First-principles data

1. gas-phase reaction Ag(nacnac) → Ag + nacnac, nacnac: N,N'-dimethyl-2,4-pentanediiminato: a collision-limit estimate on PBE0-D3(BJ) (remark: not checked against measurements) log10 of the upper limit to the high-pressure-limit rate constant (s⁻¹) at 200 °C -4.2, log10 of the upper limit to the high-pressure-limit rate constant (s⁻¹) at 300 °C -0.4, log10 of the upper limit to the high-pressure-limit rate constant (s⁻¹) at 400 °C 2.3
2. reaction Rh(acac)3(g) + 3/2 H2(g) → Rh(s) + 3 CH3CCH(g) + 3 CH2CO(g) + 3 H2O(g), acac: acetylacetonate: RPBE//rev-vdW-DF2 (remark: this method missed its lab check, putting depositions too far uphill) electronic energy of reaction 7.10 eV, Gibbs free energy of reaction at 200 °C and 1 bar partial pressure of each gas 1.01 eV, Gibbs free energy of reaction at 300 °C and 1 bar partial pressure of each gas -0.17 eV, Gibbs free energy of reaction at 400 °C and 1 bar partial pressure of each gas -1.32 eV
3. gas-phase reaction Si(CH3)3(OC(CH3)(CHC(CH3)(O))) → Si(CH3)3(OH) + CH3C(O)CHCCH2: optB88-vdW//PBE0-D3(BJ) (remark: the same calculation in ωB97M-V missed its lab check on main-group barriers) activation enthalpy at 298 K (one step) 283.2 kJ/mol
4. trinickel aluminide (Pm$\bar{3}$m, No. 221), one B atom captured by the Al monovacancy: r2SCAN+rVV10 on rescaled r2SCAN geometries (remark: not checked against measurements; run without spin, though r2SCAN would give the crystal moments) log₁₀ c$_{v}$ for 50% B trapping at 100 °C (c$_{v}$ in vacancies per host atom) -11.3, log₁₀ c$_{v}$ for 50% B trapping at 400 °C (c$_{v}$ in vacancies per host atom) -7.4, log₁₀ c$_{v}$ for 50% B trapping at 800 °C (c$_{v}$ in vacancies per host atom) -5.5
5. bare Mo(110) surface, CF3COOH adsorbed, surface cell area 1.12 nm²: r2SCAN+rVV10 adsorption-induced change in cell dipole moment, positive with the positive end outward -0.04 e Å, adsorbate-induced work function shift 0.04 eV, zero-point energy (ZPE) contribution to the adsorption energy -0.02 eV, ΔS$_{ads}$^harm at 250 °C, 1 bar -199 J/(mol K)
6. bare W(110) surface, reaction Hf(NMe2)4 → Hf(NMe2)3* + NMe2* (Hf(NMe2)4 = tetrakis(dimethylamido)hafnium) at a full inhibitor layer of 1-hexyne (bound by BuCCH → C6H9* + ½ H2; 5.4 per nm²), surface cell area 1.48 nm²: rev-vdW-DF2//r2SCAN+rVV10 (remark: not checked against measurements; from a constrained structure, not a true saddle) transition-state energy relative to the separated reactants 5.83 eV, transition-state energy relative to the adsorbed state 6.38 eV, ΔE$_{TS}$, inhibited minus uninhibited surface, each at its best site 8.83 eV
7. polar orthorhombic HfO$_{2}$ (space group 29) with cation-site Gd at 6.25% and compensating O vacancies on 1.56% of the O sublattice, (111)-oriented film at 0% biaxial strain, single Hf$_{30}$Gd$_{2}$O$_{63}$ special quasirandom structure: r2SCAN+rVV10 average dynamical charge of Gd, Born (transverse) 4.02 e, average dynamical charge of Hf, Born (transverse) 5.17 e, average dynamical charge of O, Born (transverse) -2.59 e
8. monoclinic (P21/c) ZrO2, clamped to the polar phase's (101) plane at +3% biaxial strain, in its own lowest orientation: r2SCAN+rVV10 effective coordination of Zr atoms 6.7, mean bond length of zirconium atoms 2.131 angstrom, effective coordination of O atoms 3.4, mean bond length of oxygen atoms 2.128 angstrom
9. 5-layer stack of BN in Ab Bc Ab Ba Ac stacking, anion positions in capital letters, lowest atomic plane first: rev-vdW-DF2 (remark: not checked against measurements) interlayer gap d between layers 1 and 2 from the bottom, measured between facing atomic planes 3.271 angstrom, interlayer gap d between layers 2 and 3 from the bottom, measured between facing atomic planes 3.258 angstrom, interlayer gap d between layers 3 and 4 from the bottom, measured between facing atomic planes 3.271 angstrom, interlayer gap d between layers 4 and 5 from the bottom, measured between facing atomic planes 3.269 angstrom
10. vanadium on W's site in free-standing monolayer WS2 (2H) under 4% biaxial tension: r2SCAN+rVV10+SOC (remark: such values missed their lab check) E(−/0) - E$_{VBM}$ 0.52 eV, E$_{CBM}$ - E(−/0) 0.46 eV, position of the 0/-1 defect transition level relative to E$_{vac}$ -5.15 eV
11. nickel monoaluminide (Pm$\bar{3}$m, No. 221), self-supporting film (orientation (110), thickness 3.04 nm), slab of 15 atomic layers, ordered O adlayer (8.6 atoms/nm²) on the top surface, 300 K, transport along [001]: r²SCAN (remark: not checked against measurements) ballistic conductance per unit width 32.3 G₀/nm, specific ballistic conductance G$_{b}$/A 0.825 ×10¹⁵ S/m², area-normalized ballistic conductance relative to bulk 0.835, bulk-normalized conductivity (CRTA, same τ as bulk) 0.669, fraction of the adsorbate-free film's ballistic conductance along the same lattice direction 0.876
12. single Li atom on free-standing ML 1T-ZrS$_{2}$ with a top-bottom S vacancy pair at the shortest possible separation, transition state for permeation through the layer: r2SCAN+rVV10 (remark: the spin state depends on the k-mesh) Hirshfeld magnetic moment of Li 0.01 μB, M$_{tot}$ 3 μB
13. a single Au adatom on Ru(0001), with a full layer of H in fcc hollows: transition-state theory on r2SCAN+rVV10 (remark: this method missed its lab check on barriers; the prefactor is assumed, and may be tenfold off) hop frequency per pathway in the easiest direction at 25 °C 7.5e+07 s⁻¹, hop frequency per pathway in the easiest direction at 100 °C 9.1e+08 s⁻¹, hop frequency per pathway in the easiest direction at 250 °C 1.7e+10 s⁻¹, hop frequency per pathway in the easiest direction at 400 °C 9.3e+10 s⁻¹
14. the reaction CH3CHCH2N(CH3)CH3* → CH3CHCHN(CH3)CH3* + H* on Ni/Si-terminated NiSi(111): optB88-vdW//rev-vdW-DF2 (remark: the same calculation in rev-vdW-DF2 missed its lab check; the barrier may be too low, as DFT didn't follow the whole path) activation energy (E$_{a}$) relative to the adsorbed reactant state 1.26 eV
15. low-cristobalite SiO$_{2}$(101) with surface Si–CH$_{3}$ species at an areal density of 4.9 nm⁻², surface C atom (bonded to 3 H, and to W of the adsorbate; 1.2 Å above the adsorbate-free surface's top heavy atom) beside reacted WF6 (split into CH3F5W (with CH3 from the slab, with no bond to the surface) and F (on Si)), at a coverage of 0.61/nm²: PBEsol ΔSCF on r2SCAN+rVV10 geometries (remark: its lab check passed, but had no case like this; other products may be lower) C 1s XPS peak position on a binding-energy scale zeroed at the adsorbate-free surface's vacuum level and calibrated with one measured line 289.48 eV
16. (0001) surface of β-Si$_{3}$N$_{4}$ with 6.0 OH and 6.0 NH groups per square nanometre, reaction N-H* + RuO4 → N-RuO3(OH)*, surface cell area 1.50 nm²: r2SCAN+rVV10 (remark: this method missed its lab check on barriers; a lower path may exist; the slab has a lower form) transition-state energy relative to the adsorbed state 2.24 eV, transition-state energy relative to the separated reactants 1.74 eV